Computed values

## single W adatom on 1 ML pseudomorphic Ta/Mo(110)
PBEsol results
remark: the same calculation in r2SCAN+rVV10 missed its lab check on metal adatoms; the added element's arrangement is assumed
adatom binding energy relative to the free atom (negative = bound): -6.661 eV

## amorphous phase of SiO2, reaction Si-O + H2O → Si-OH + H-O of one molecule with one Si-O bond, at the bond site of the lowest-energy saddle point identified
PBE0-D3(BJ) on r2SCAN+rVV10 geometries results
remark: barely checked against measurements; a learned potential made the glass; probably about 0.2 eV too low, to judge by coupled cluster on molecules; the attacked bond doesn't fully break
activation energy relative to the molecule's lowest-energy state next to the bond: 0.80 eV

## amorphous phase of InGaZnO4 (3 K/ps quench), O atom (bonded to 1 In, 1 Ga and 2 Zn; 2.67 Å from the defect) at interstitial H (charge -1; as H on metal; nearest metals In at 1.8 Å, Zn at 1.9 Å, Zn at 2.1 Å, Zn at 2.3 Å and In at 3.2 Å)
r2SCAN results
remark: such values missed their lab check; a learned potential made the glass; usually not the lowest form at this charge; includes a lasting rearrangement of the glass
¹⁷O NMR quadrupolar coupling parameter C_Q: 1.80 MHz
η (EFG): 0.73

## a free-standing (011) film of 8 cation layers cut from polar orthorhombic (Pca21) ZrO2, polar axis c, at -1.5% biaxial strain, with 1 × (OH⁻ added on the positive face and H⁺ added on the negative face) per 37 Å² cell
r2SCAN+rVV10 results
remark: not checked against measurements
average bond length d_avg of O coordinated to 2 metal atoms at the surface with negative polarization charge: 2.06 angstrom
average Bader charge of O bonded to 2 cations at the negative polar face: -1.31 e
average bond length d_avg of O coordinated to 3 metal atoms at the surface with negative polarization charge: 2.12 angstrom
average Bader charge of O bonded to 3 cations at the negative polar face: -1.31 e
mean metal–OH distance for OH bonded to 2 metal atoms at the negative polar face: 2.21 angstrom
Bader charge averaged over OH species bonded to 2 cations at the surface with negative bound charge: -0.72 e

## TiN(111) with a mixed O/OH termination (O:OH = 2:1) filling all sites of the next N layer, N atom (in C8H27MoN4; bonded to 2 C and Mo) of reacted Mo(NMe2)4 (turned into C8H27MoN4 (with H3 from the slab, on O)), at a coverage of 1.08/nm²
RPBE ΔSCF on r2SCAN+rVV10 geometries results
remark: not checked against measurements; an idealized termination; other products may be lower; the hole is probably overscreened in this small cell; a charge-transfer final state, so the main line may lie higher
core-level N 1s binding-energy shift (relative to N bonded to 2 C and Mo in gaseous Mo(NMe2)4, after adding the adsorbate-free surface's work function): -0.87 eV

## isolated neutral Ti–Hf atom pair, lowest state found, impact parameter b = 0, vs. E_cm
scalar-relativistic r2SCAN results
remark: not checked against measurements
internuclear separation at closest approach for E = 300 eV: 0.834 angstrom
internuclear separation at closest approach for E = 1000 eV: 0.614 angstrom
internuclear separation at closest approach for E = 3000 eV: 0.4406 angstrom

## dissociation of adsorbed cyclo[C(CHC)CH(O)CCHCHCH] into cyclo[C(CHC)CCHCHCCH(O)]* and H* on Ru(10-15)
harmonic transition-state theory on r2SCAN+rVV10//rev-vdW-DF2 results
remark: the same calculation in rev-vdW-DF2 missed its lab check on barriers
200 °C forward rate constant, log10(k/s⁻¹): 6.5
300 °C forward rate constant, log10(k/s⁻¹): 7.7
400 °C forward rate constant, log10(k/s⁻¹): 8.5
log10 of the reverse rate constant in s⁻¹ at 300 °C, per site at unit coverages: 7.1

## cuprite dicopper oxide, Sn dopant on a Cu site (Sn_Cu)
r2SCAN results
Bader charge of the Sn atom in charge state +1: 0.91 e
Bader charge of the Sn atom in charge state 0: 0.67 e
Bader charge of the Sn atom in charge state -1: 0.75 e

## Si (Fd-3m), in compression along [111], other stresses relaxed
RPBE results
remark: not checked against measurements
first-peak true compressive stress of the perfect crystal: 25.0 GPa
engineering compression strain ε_peak corresponding to the peak stress: 18 %

## substrate-free ultrathin HfO2 film (polar orthorhombic Pmn21 parent phase, (011) orientation, 3 cation layers), hkl for a 3.4 × 5.1 × 3.8 Å cell, adsorbate-free, P+ and P− faces assigned as cut
HSE06 on r2SCAN+rVV10 geometries results
remark: not checked against measurements; the film left that phase as it relaxed, and what it became depends on the search
surface excess energy per unit area relative to the parent crystal, averaged over both sides: 0.900 J/m^2
energy with respect to the bulk monoclinic (P21/c) phase: 542.5 meV per cation
vacuum level step across the film (positive-polarization side minus negative-polarization side): 0.00 eV

## pristine Cu(111), reaction RuO4 → RuO3* + O* at a full inhibitor layer of acetylacetone (enol) (bound by Hacac → C5H7O2* + ½ H2; 2.7 per nm²), less one molecule per cell,, 1.48 nm² of surface per supercell
r2SCAN+rVV10 results
remark: not checked against measurements
transition-state energy relative to the separated reactants: -3.40 eV
activation energy from the adsorbed state: 0.64 eV
change in transition-state energy on inhibition, inhibited minus uninhibited, most favourable site on each surface: -0.59 eV
ΔE_r for forming the adsorbed products from the non-interacting reactants: -3.51 eV

## interstitial Ga atom in amorphous hydrogenated silicon carbonitride, a-SiCN:H, containing 39 at.% H, 0 charge state, average over supercells
r2SCAN+rVV10 on r2SCAN geometries results
remark: not checked against measurements; the glass is a bond-switching model; a lower path may be missing; charge or spin leaves the guest in some cells
migration barrier over 10 Å from the lowest-energy site: 1.74 eV

## unsupported (110) nanosheet comprising 3 cationic layers of t-Hf0.5Zr0.5O2 (P42/nmc), clean slab, Hf and Zr on alternating planes, indexed to a 3.6 × 3.6 × 5.2 Å bulk cell
r2SCAN+rVV10 results
remark: not checked against measurements; the film left that phase as it relaxed, and what it became depends on the search
cation Bader charge averaged over cation layer 1 on both sides (layer 1 = outermost): 2.59 e
cation Bader charge averaged over cation layer 2 on both sides (layer 1 = outermost): 2.64 e

## beta-gallia (C2/m, no. 12), C dopant on an O site (C_O), C relaxed to an interstitial-like position beside the vacated threefold O site (two tetrahedrally coordinated Ga neighbors), charge state +4
HSE06 results
remark: rough, as an atom is too loosely held to be harmonic
radial force constant for the shortest C–O contact (counting O atoms neighbouring C or its unrelaxed site): 53.4 eV/Å²
C–O bond-stretching force constant k (2nd closest O among the neighbours of C and of its original site): 25.2 eV/Å²
radial force constant for the shortest C–Ga contact (counting Ga atoms neighbouring C or its unrelaxed site): 9.3 eV/Å²
C–Ga bond-stretching force constant k (2nd closest Ga among the neighbours of C and of its original site): 4.6 eV/Å²
k_stretch(C–Ga) for the 3rd closest Ga to C among those adjacent to it or to its initial site: 0.3 eV/Å²

## BN(ads) on NiAl(110) with Al/Ni termination
r2SCAN+rVV10//rev-vdW-DF2 results
remark: the same calculation in rev-vdW-DF2 missed its lab check
E_f [BH3(g)/NH3(g)/H2(g) reference]: -0.65 eV

## gas-phase reaction AsI3 + H2O → AsI2(OH) + HI
PBE0-D3(BJ) results
remark: not checked against measurements
heat of reaction at 298 K (ΔH, negative if exothermic): 56.3 kJ/mol
entropy of reaction at 298 K and 1 bar: 9 J/(mol K)

## C54 titanium disilicide (Fddd, no. 70), F interstitial migration, path: the lowest for long-range travel along one line
PBEsol results
remark: not checked against measurements
activation barrier for hopping: 0.23 eV

## In2O3 (amorphous), In atom (bonded to 6 O; 3.14 Å from the defect) at an O vacancy (charge +2; the missing O was bonded to 4 In; nearest metals In at 2.3 Å, In at 2.5 Å, In at 2.5 Å, In at 2.6 Å and In at 3.1 Å)
HSE06 on r2SCAN geometries results
remark: such values missed their lab check, which had only other elements; a learned potential made the glass
¹¹⁵In NMR quadrupolar coupling parameter C_Q: -243 MHz

## Si3N4/GaN structure with polar interfaces, Ga atom (bonded to 3 N at 1.94 to 2.09 Å and 1 Ga at 2.67 Å; 1.8 Å from the defect's centre; 0.7 Å into the GaN from the interface at the Ga face (0001) of GaN) at an N vacancy (charge -1; 1.4 Å into the GaN from the interface at the Ga face (0001) of GaN) in a stack
HSE06 ΔSCF results
remark: atoms' shifts narrowly missed their lab check; one small model of the interface
defect-induced shift in the Ga 2p binding energy of the same atom: -0.75 eV

## hydroxylated α-Al2O3(0001), with 15.3 bridging OH per nm², C atom (in C3H7AlO; bonded to H, O and 2 C) of the adsorbed product of the step O-H* + O-AlMe(OiPr)* → (O)2Al(OiPr)* + CH4 (earlier: AlMe2(OiPr) monomer binds at O-H and loses Me as CH4), coverage 0.73 per nm²
PBEsol ΔSCF on r2SCAN+rVV10 geometries results
remark: not checked against measurements; the product may have lower forms
E_B(C 1s) − E_B(C 1s of C bonded to H, O and 2 C in gaseous AlMe2(OiPr)): -1.19 eV

## the reaction HfCp(NH)* → HfCpN* + H* on Hf/N-terminated HfN(100)
RPBE//rev-vdW-DF2 results
remark: this method puts whole depositions too far uphill; the program warned about an electronic state
reaction energy relative to isolated adsorbed species, without coadsorbate interactions: 0.43 eV

## slab of hexagonal wurtzite Al0.67Sc0.33N(0001) in contact on both sides with the W-terminated surface of short-circuited WN(0001) electrodes, WN of NiAs structure type constrained to the film's in-plane cell, ordered alloy 8 cationic layers thick with minority cations along zigzag chains, one domain, sharp interfaces
r2SCAN+rVV10 results
remark: not checked against measurements
fraction of the bulk out-of-plane polarization retained at the center of the film: 105 %

## gas-phase reaction Ru(CO)4(PEt3) → Ru(CO)4 + PEt3
CCSD(T)//PBE0-D3(BJ) results
enthalpy of bond dissociation at 298 K: 197.4 kJ/mol

## β-Si3N4(0001) with 6.0 NH2 and 6.0 NH per nm², Mo atom (in Cl3H3MoN2; bonded to N and 3 Cl, and to N of the surface) of the adsorbed product of the step N-MoCl4* + N2H4 → N-MoCl3(NHNH2)* + HCl (earlier: MoCl5 binds at N-H and loses Cl as HCl), coverage 0.67 per nm²
r2SCAN+rVV10 results
remark: the product may have lower forms
bonded Mo–N distance: 1.95 angstrom
shortest Mo–Cl bond length: 2.37 angstrom
longest Mo–Cl bond length: 2.39 angstrom
length of the Mo-N bond to the substrate: 1.76 angstrom
height along the surface normal, measured from the adsorbate-free slab's topmost heavy atom: 1.7 angstrom